Calculated properties

compound, theory, energy referenced to the starting point [eV]
"Si: silicon with 1 B added and 3 Si removed, in charge state −2, structure a3fa1b", PBEsol, 0.71
"HfO2: polar orthorhombic HfO2 with 1 O and 2 Ti added, and 2 Hf removed, in charge state −2, structure 2317b7", PBEsol, -0.38